compound; method; remark; result
crystalline TaTi/amorphous ZrO2, with 2 interfacial O atoms per nm²; r2SCAN meta-GGA; a learned potential made the glass; "work function of the parted electrode 4.291 eV; unrelaxed work of separation 4.174 J/m²"
crystalline MoOs/amorphous HfO2; r2SCAN meta-GGA; a learned potential made the glass; "work function of the parted electrode 4.640 eV; unrelaxed work of separation 2.647 J/m²"
crystalline Ti3Mg/amorphous HfO2, with 2 interfacial O atoms per nm²; r2SCAN meta-GGA; a learned potential made the glass; "work function of the parted electrode 3.838 eV; unrelaxed work of separation 3.967 J/m²"
Y3Be/amorphous HfO2; r2SCAN meta-GGA; a learned potential made the glass; work function of the parted electrode 3.073 eV
Ir3Sc/amorphous HfSiO4; r2SCAN meta-GGA; a learned potential made the glass; "work function of the parted electrode 3.104 eV; unrelaxed work of separation 1.858 J/m²"
crystalline Nb3Pd/amorphous HfO2; r2SCAN meta-GGA; a learned potential made the glass; "work function of the parted electrode 4.231 eV; unrelaxed work of separation 2.954 J/m²"
crystalline Nb3YC4/amorphous Al2O3, with 2 interfacial O atoms per nm²; r2SCAN meta-GGA; a learned potential made the glass; "work function of the parted electrode 4.320 eV; unrelaxed work of separation 2.888 J/m²"
crystalline WYN2 on amorphous ZrO2 with 7 O/nm² between them; r2SCAN meta-GGA; a learned potential made the glass; work function of the parted electrode 3.869 eV
IrSi3 on amorphous Al2O3; r2SCAN meta-GGA; a learned potential made the glass; "work function of the parted electrode 4.720 eV; unrelaxed work of separation 1.569 J/m²"
crystalline TiZrN2/amorphous HfSiO4, with 2 interfacial O atoms per nm²; r2SCAN meta-GGA; a learned potential made the glass; "work function of the parted electrode 4.519 eV; unrelaxed work of separation 2.766 J/m²"
W3Bi/amorphous HfO2; r2SCAN meta-GGA; a learned potential made the glass; "work function of the parted electrode 4.080 eV; unrelaxed work of separation 0.374 J/m²"
crystalline VW/amorphous Al2O3, with 4.5 interfacial O atoms per nm²; r2SCAN meta-GGA; a learned potential made the glass; "work function of the parted electrode 5.143 eV; unrelaxed work of separation 2.415 J/m²"
Co3Ni/amorphous ZrO2; r2SCAN meta-GGA; a learned potential made the glass; "work function of the parted electrode 4.361 eV; unrelaxed work of separation 1.993 J/m²"
crystalline NbZrC2/amorphous HfSiO4, with 4.5 interfacial O atoms per nm²; r2SCAN meta-GGA; a learned potential made the glass; work function of the parted electrode 4.558 eV
crystalline NbWC2/amorphous Al2O3; r2SCAN meta-GGA; a learned potential made the glass; "work function of the parted electrode 3.896 eV; unrelaxed work of separation 1.080 J/m²"
crystalline Ta3ZrN4/amorphous HfO2, with 4.5 interfacial O atoms per nm²; r2SCAN meta-GGA; a learned potential made the glass; work function of the parted electrode 5.807 eV